First-principles data

compound; system; method; remark; log10 of the backward rate constant in site⁻¹ s⁻¹ at 300 °C and unit coverages
the reaction Si2H6* → 2 SiH3* on Mo(110) precovered with 4.5 N(CH3)2 per nm²; 1.12 nm² cell; harmonic transition-state theory on optB88-vdW//rev-vdW-DF2; "the same calculation in rev-vdW-DF2 missed its lab check on clean surfaces' barriers; the layer rearranges into a higher form than its reference, and a lower one may exist; only an estimate, as no saddle converged"; -18.3